- ScFe4P12 [Im-3, no. 204]: r2SCAN ρ_calc 4.62 g/cm^3, energy above the lowest-energy combination of other phases 71 meV atom⁻¹, crystal binding energy relative to isolated atoms 4.20 eV per atom, DOS at the Fermi level 0.37 per eV per atom
- AgSnF8 [C2, no. 5]: r2SCAN ρ_calc 4.69 g/cm^3, energy above the lowest-energy combination of other phases 56 meV atom⁻¹, crystal binding energy relative to isolated atoms 3.04 eV per atom
- CoBeB [Fmmm]: r2SCAN ρ_calc 5.62 g/cm^3, crystal binding energy relative to isolated atoms 5.10 eV per atom, DOS at the Fermi level 0.24 per eV per atom
- gallium monoarsenide (GaAs): r2SCAN ρ_calc 5.28 g/cm^3, crystal binding energy relative to isolated atoms 3.31 eV per atom [measured: density 5.31 g/cm³ (crystalline), cohesive energy 3.26 eV per atom (printed per chemical bond, four bonds per atom pair)]
- scheelite-type thorium orthogermanate: PBE ρ_calc 7.83 g/cm^3, energy above the lowest-energy combination of other phases 24 meV atom⁻¹, crystal binding energy relative to isolated atoms 6.50 eV per atom [measured: density 7.98 g/cm³ (scheelite (α), directly measured density)]
- PtAg3 [R-3m, no. 166]: r2SCAN+rVV10 ρ_calc 13.26 g/cm^3, crystal binding energy relative to isolated atoms 3.95 eV per atom, DOS at the Fermi level 0.322 per eV per atom
- Cr2(SO4)3 [R-3]: r2SCAN ρ_calc 3.09 g/cm^3, energy above the lowest-energy combination of other phases -171 meV atom⁻¹, crystal binding energy relative to isolated atoms 4.66 eV per atom [measured: density 3.012 g/cm³ (powder)]
- lutetium orthotantalate (LuTaO4) [I41/a, no. 88]: r2SCAN ρ_calc 9.80 g/cm^3, crystal binding energy relative to isolated atoms 7.45 eV per atom [measured: LuTaO4 (phase not stated): density 9.75 g/cm³]
- Sr2CoSi2O7 [P-421m, no. 113]: r2SCAN ρ_calc 4.02 g/cm^3, energy above the lowest-energy combination of other phases 7 meV atom⁻¹, crystal binding energy relative to isolated atoms 6.05 eV per atom
- Tm3AuC [Pm-3m]: r2SCAN ρ_calc 11.18 g/cm^3, energy above the lowest-energy combination of other phases 95 meV atom⁻¹, DOS at the Fermi level 0.84 per eV per atom
- Ag5Au3Hg4P8 [Pmm2, no. 25]: r2SCAN+rVV10 ρ_calc 8.59 g/cm^3, energy above the lowest-energy combination of other phases 11 meV atom⁻¹, crystal binding energy relative to isolated atoms 3.00 eV per atom, DOS at the Fermi level 0.00 per eV per atom
- Fe3VO6 [C2/m]: r2SCAN+U ρ_calc 4.77 g/cm^3